Formula & Symmetry & Case & Theory & Remark & Result \\
\hline
wurtz-stannite Cu2FeSiS4 & - & - & HSE06 hybrid DFT & - & theoretical min. direct gap 2.61 eV \\
V2GaC & P63/mmc & (0001) surface & r2SCAN meta-GGA & - & γ_surf 2.47 J m-2 \\
monoclinic NaP4N7 & No. 15 & (31-1)-oriented surface & r2SCAN meta-GGA & perhaps lowered by a distortion & γ_surf 1.57 J m-2 \\
triclinic Bi6FeNb3O18 (bismuth iron niobium oxide) & No. 1 & (001)-oriented surface & r2SCAN meta-GGA & may be polar & γ_surf 0.71 J m-2 \\